DFT results

Within transition-state theory on rev-vdW-DF2//r2SCAN+rVV10, the reaction O-Zr(NMe2)3* + H2O → O-Zr(NMe2)2(OH)* + HNMe2 (co-reactant's ligand exchange; following O-H* + Zr(NMe2)4 → O-Zr(NMe2)3* + HNMe2; the grafted Zr is bonded to two O of the surface) on hydroxylated m-HfO2(-111) with 2.3 terminal and 2.3 bridging OH groups per nm² (slab model with a 1.31 nm² lateral cell) (remark: r2SCAN+rVV10 missed its lab check on barriers; the barrier may be largely the molecule's release from another site) is found to have a log10 of the rate of crossing the barrier in s⁻¹ (from the gas at 1 Torr, per free site, 300 °C) of 0.4, a log10 of the rate of crossing the barrier in s⁻¹ (from the gas at 1 Torr, per free site, 400 °C) of 0.6, a log10 of the rate constant of crossing the barrier in s⁻¹ (from the adsorbed state, 100 °C) of -3.9, a log10 of the rate constant of crossing the barrier in s⁻¹ (from the adsorbed state, 200 °C) of -0.4, a log10 of the rate constant of crossing the barrier in s⁻¹ (from the adsorbed state, 300 °C) of 1.9 and a log10 of the rate constant of crossing the barrier in s⁻¹ (from the adsorbed state, 400 °C) of 3.6.